First-principles data

With DFT (r2SCAN), we obtain for the As-S pair (AsGa–SAs) in GaAs (gallium(III) arsenide) (charge +1, C3v symmetry, local vibrational mode: the only one, 2-fold degenerate) a Δω_harm (³²S → ³⁴S, defect S atom) of -7.3 cm⁻¹.

With LC-ωPBE-D3(BJ)/SMD//B3LYP-D4 with no outer waters, we obtain for the aqueous conversion of [Mg(C5H7O2)(OH)(H2O)3] (octahedral, singlet, ligand bound by 2 carbonyl O) to [Mg(C5H7O2)(OH)(H2O)2] (trigonal bipyramidal, singlet, ligand bound by 2 carbonyl O) (balanced by liquid water; ligand, in any protonation state: acetylacetonate) (remark: not checked against measurements) a standard Gibbs free energy change at 25 °C of -1.5 kJ/mol.

Calculations on substitutional Cl at the Σ5(210)[001] symmetric tilt grain boundary in fcc Cu (GB coverage: 1 Cl/(0.14 nm²), loading: tension along the GB normal, T: 0 K, lateral lattice: fixed, bicrystal: 30 sites, min. width: 3.6 Å, GB spacing: 12 Å, strain reference: clean bicrystal length) with DFT (r2SCAN) yield a distance between the Cl-Cu neighbours that the load stretches most (at 0% strain) of 2.60 Å and a maximum void radius under 0% tensile strain, atomic radii not subtracted of 2.0 Å.

Calculations on interstitial H in amorphous In-Sn-Zn-O with an In:Sn:Zn atomic ratio of 3:1:2 with HISS (remark: a learned potential made the glass; the activation energy is too high, to judge by measurements on In-Ga-Zn oxides) yield a spread (σ) between samples of the long-range migration energy barrier from the most stable site, charge +1 of 0.11 eV.

Calculations on a surface Al atom (bonded to 3 N, and to Cl of the adsorbate; 1.8 Å below the adsorbate-free surface's top heavy atom; one of 2 alike) beside intact adsorbed BCl3 on AlN(0001) with 3/4 ML of F (1 ML = one per top-layer Al atom) (adsorbate coverage of 1.00 per nm²) with HSE06 ΔSCF on r²SCAN+rVV10 geometries (remark: its lab check passed, but had no case like this; the slab has an unscreened polarization field; the slab's own field lowers the top's lines by roughly 0.55 eV against the substrate's; its calibration, in a metal, may not carry over; a bond of the surface opens) yield an Al 2p3/2 binding energy (referenced to the vacuum level of the adsorbate-free surface, calibrated to one measured line) of 80.36 eV.

Calculations on the gas-phase protolysis SiHCl2OCH3 + CH3OH → SiCl2(OCH3)2 + H2 with ωB97M-V//ωB97X-D3(BJ) (remark: this method missed its lab check on activation energies) yield an enthalpy of the singlet transition state relative to the separated reactants at 298 K of 112.7 kJ/mol.

Calculations on a surface Si atom (bonded to Cl and Si, and to 2 O of the adsorbate; 1.6 Å below the adsorbate-free surface's top heavy atom) beside reacted RuO4 (split into O2Ru (on Ge and Si), O (on Ge and Si) and O (on Si)) on Cl/Si0.5Ge0.5(100)-(2×1) with two Cl per dimer, one on each atom (adsorbate coverage of 0.82 per nm²) with HSE06 ΔSCF on r²SCAN+rVV10 geometries (remark: its lab check passed, but had no case like this; one random arrangement of the alloy; other products may be lower) yield a Si 2p3/2 binding energy (referenced to the vacuum level of the adsorbate-free surface, calibrated to one measured line) of 107.31 eV and a ΔE_B(Si 2p3/2) relative to the substrate line of 1.88 eV.

With RPBE//r²SCAN+rVV10, we obtain for the etch step F2(g) → F (on a further Si) + F (on the site's own Si), with the surface's Si-Si (the named bond) parted (the first reaction of F2 near the Si-Si back bond of (*O)(*Si)(*SiF)SiF; O inserted in one of its back bonds) on Si(100)-(2×1), with one F on each dimer atom (1.18 nm² cell) (remark: not checked against measurements) a binding energy of the reactant to the surface (negative if bound) of 0.18 eV and an energy of the product state with respect to the non-interacting reactants of -5.52 eV.